First-principles data

compound	space group	functional	magneto-crystalline anisotropy energy E$_{MCA}$ [meV per magnetic atom]
Ti2Fe2Ir2InGa	P-4m2	r2SCAN + spin-orbit coupling	-1.0
V2CrGa	P42/mmc	r2SCAN + spin-orbit coupling	0.019